| formula | symmetry | theory | remark | enthalpy of mixing ΔH_mix from the Pmm2 end members Be₃PAs and Be₃PBi [meV/atom] |
|---|---|---|---|---|
| Be₆P₂BiAs | #42 | DFT (PBE) | doubtful: the cell and its end members may not have kept one structure | 5.809 |